Calculated properties

- Hf4AuC2N [R-3m], (01-15) surface: PBEsol work function 3.5 eV
- BHf$_5$Pb$_3$ (11$\bar{2}$0) [P6$_3$/mcm]: r²SCAN work function 4.3 eV
- C$_2$Nb$_2$Zr (0 1 1) [Immm]: r²SCAN work function 3.5 eV
- BiSe$_2$ (01$\bar{1}$5) [R$\bar{3}$m]: r²SCAN+D4 work function 5.0 eV
- NiScSn (2 0 1) [Pnma], no spin: r²SCAN work function 3.9 eV
- Au$_3$Ca$_2$ (1 1 2) [Immm]: r²SCAN work function 3.2 eV
- Sb$_3$Sc$_4$ (1 1 0) [I$\bar{4}$3d]: r²SCAN work function 3.2 eV
- Cd$_3$Sc (0001) [P6$_3$/mmc]: r²SCAN work function 4.0 eV
- Ir$_{17}$Mg$_{36}$Mn (1 1 0) [P4/mmm]: r²SCAN work function 4.2 eV
- C$_3$TaTi$_2$ (0 1 0) [Immm]: r²SCAN work function 3.9 eV
- Y4ThN5 [I4/m], (001) surface: r²SCAN+rVV10 work function 1.7 eV
- AuSi [Pnma], (100) surface: r²SCAN+rVV10 work function 5.0 eV
- Be$_2$Hf$_2$In (2 1 1) [P4/mbm]: r²SCAN work function 4.3 eV
- As$_2$FeV (2 1 0) [P2$_1$/m]: r²SCAN work function 4.7 eV
- Ac3P2S [Immm], (103) surface: PBEsol work function 2.6 eV
- Ni$_8$Si$_2$Zn (1 0 1) [Immm], no spin: r²SCAN work function 4.5 eV